Q: What does r²SCAN+D3(BJ)+SOC give for the (100) surface of BaRhPdSb2 [P4/nmm] (4.7 Å film)?
A: The DOS near EF (about ±0.2 eV) is 0.526 states/eV per atom.

Q: What does HSE12s give for a (11-20)-oriented surface of SrAu2Ga2Sn [P-3m1, no. 164] (film thickness 4.5 Å)?
A: The DOS near EF (about ±0.2 eV) is 0.442 states/eV per atom.

Task: estimate the PBEsol result for the (100) surface of MgCoB [P4/nmm] (10.5 Å film).
Answer: DOS near EF (about ±0.2 eV) 0.273 states/eV per atom

Q: What does r2SCAN give for a (11-20)-oriented surface of HfZrCS [R3m, no. 160] (film thickness 5.0 Å)?
A: The DOS near EF (about ±0.2 eV) is 0.413 states/eV per atom.

Task: estimate the PBEsol result for a (101)-oriented surface of Y2Au2Bi [P4/mbm, no. 127] (film thickness 10.3 Å).
Answer: DOS near EF (about ±0.2 eV) 0.604 states/eV per atom

Q: What does PBEsol give for a (110)-oriented surface of HfCu2 [I4/mmm, no. 139] (film thickness 9.2 Å)?
A: The DOS near EF (about ±0.2 eV) is 0.462 states/eV per atom.

Task: estimate the LDA result for a (100)-oriented surface of InAl8 [I4/mmm, no. 139] (film thickness 8.8 Å).
Answer: DOS near EF (about ±0.2 eV) 0.394 states/eV per atom

Task: estimate the HSE06 result for a (110)-oriented surface of Y3Au2Zn [P4/mmm, no. 123] (film thickness 12.6 Å).
Answer: DOS near EF (about ±0.2 eV) 0.592 states/eV per atom